Ru3Co in P63/mmc, (10-10) surface, 13.7 Å film | GGA-PBEsol | surface formation energy: 3.3 J/m²
tetragonal Sc3VRu4 in P4/mmm, #123, (110) surface plane, 6.6 Å thick film | HSE06 hybrid DFT (remark: doubtful: it includes the strain energy of another functional's geometry) | surface formation energy: 2.4 J/m²
trigonal MgZn2N2 in P-3m1, #164, (11-20) surface plane, 6.6 Å thick film | GGA-PBEsol | surface formation energy: 1.3 J/m²
rhombohedral Fe6Co in R-3, #148, (11-20) surface plane, 10.5 Å thick film | MACE-MPA-0 (machine-learned potential) | surface formation energy: 2.8 J/m²
tetragonal ordered PdIn0.5Ga0.5 in P4/mmm, #123, (110) surface plane, 10.9 Å thick film | PET-MAD-S 1.6 (machine-learned potential) | surface formation energy: 0.9 J/m²
monoclinic Ru2O5 in C2/m, #12, (100) surface plane, 7.7 Å thick film | WC | surface formation energy: 0.8 J/m²
ThCr2Si2-type LaCo2P2, (101) surface plane, 3.5 Å thick film | DFT-LDA (remark: doubtful: it includes the strain energy of another functional's geometry) | surface formation energy: 1.7 J/m²
rhombohedral CdAlSbS in R3m, #160, (11-20) surface plane, 6.4 Å thick film | r²SCAN+SOC (remark: doubtful: it includes the strain energy of another functional's geometry) | surface formation energy: 0.5 J/m²
rhombohedral Cd3HgZnS5 in R3m, #160, (11-20) surface plane, 8.1 Å thick film | r2SCAN meta-GGA | surface formation energy: 0.4 J/m²
hexagonal Ti4NiGaN2 in P-6m2, #187, (11-20) surface plane, 4.4 Å thick film | GGA-PBEsol | surface formation energy: 2.3 J/m²
monoclinic Mn2Pd6Ag in C2/m, #12, (001) surface plane, 7.8 Å thick film | HSE06 hybrid DFT (remark: not the ground state; doubtful: it includes the strain energy of another functional's geometry) | surface formation energy: 1.7 J/m²
hexagonal CaLaNi4Ge2 in P-6m2, #187, (11-20) surface plane, 10.2 Å thick film | HSE06 hybrid DFT (remark: doubtful: it includes the strain energy of another functional's geometry) | surface formation energy: 1.4 J/m²
orthorhombic Pd3Se2 in Cmcm, #63, (100) surface plane, 5.4 Å thick film | HISS (remark: doubtful: it includes the strain energy of another functional's geometry) | surface formation energy: 0.5 J/m²
bct tin in I4/mmm, #139, (001) surface plane, 21.9 Å thick film | WC (remark: doubtful: it includes the strain energy of another functional's geometry) | surface formation energy: 0.6 J/m² [measured: Sn (I41/amd): mean surface energy = 0.685 J/m² (solid-vapour, at the melting point)]
tetragonal Hf2ZnIn in P4/mmm, #123, (110) surface plane, 4.3 Å thick film | r2SCAN meta-GGA | surface formation energy: 1.6 J/m²
orthorhombic ordered In0.8Ga0.2N in Imm2, #44, (100) surface plane, 3.4 Å thick film | DFT-LDA (remark: doubtful: it includes the strain energy of another functional's geometry) | surface formation energy: 1.5 J/m²
La2InGa in P4/mmm, (110) surface, 10.7 Å film | PBEsol+D3(BJ) (remark: doubtful: it includes the strain energy of another functional's geometry) | surface formation energy: 1.3 J/m²
orthorhombic RaMg2S3 in Immm, #71, (010) surface plane, 10.4 Å thick film | r²SCAN+D4 | surface formation energy: 0.6 J/m²
SrPd2Sb2 in P4/nmm, (100) surface, 9.3 Å film | HSE06 hybrid DFT (remark: doubtful: it includes the strain energy of another functional's geometry) | surface formation energy: 0.7 J/m²
monoclinic PtPd6Au2 in C2/m, #12, (100) surface plane, 8.3 Å thick film | MACE-MPA-0 (machine-learned potential) | surface formation energy: 1.5 J/m²
NbPd4 in I4/m, (100) surface, 15.6 Å film | r2SCAN meta-GGA | surface formation energy: 2.1 J/m²
Au2SnSb2 in R-3m, (10-11) surface, 10.6 Å film | r2SCAN meta-GGA | surface formation energy: 0.7 J/m²
rhombohedral ordered InTe0.5Se0.5 in R-3m, #166, (11-20) surface plane, 4.2 Å thick film | GGA-PBEsol | surface formation energy: 0.3 J/m²
KCNSe in Pbcm, (010) surface, 10.0 Å film | GGA-PBEsol | surface formation energy: 0.2 J/m²
tetragonal Pd7InGe2 in I4/mmm, #139, (100) surface plane, 4.0 Å thick film | PET-OMAD-S (machine-learned potential) | surface formation energy: 1.5 J/m²
rhombohedral cadmium cyanamide (CdCN2) in R-3m, #166, (10-10) surface plane, 5.1 Å thick film | HISS (remark: doubtful: it includes the strain energy of another functional's geometry) | surface formation energy: 1.0 J/m²
Ta3Mo2Rh in Cmmm, (010) surface, 20.1 Å film | PET-OMAD-S (machine-learned potential) | surface formation energy: 3.3 J/m²
Pd3S in Cmcm, (100) surface, 14.6 Å film | PET-OMAD-S (machine-learned potential) | surface formation energy: 1.5 J/m²
In3Se2S2 in C2/m, (110) surface, 11.1 Å film | r2SCAN meta-GGA | surface formation energy: 0.4 J/m²
trigonal Rh2Ni in P-3m1, #164, (10-10) surface plane, 6.8 Å thick film | GGA-PBEsol | surface formation energy: 2.7 J/m²
BaSr2Cu in R-3m, (11-20) surface, 10.9 Å film | r²SCAN+SOC (remark: doubtful: it includes the strain energy of another functional's geometry) | surface formation energy: 0.5 J/m²
monoclinic YIr3 in C2/m, #12, (100) surface plane, 12.9 Å thick film | optPBE-vdW (remark: doubtful: it includes the strain energy of another functional's geometry) | surface formation energy: 2.0 J/m²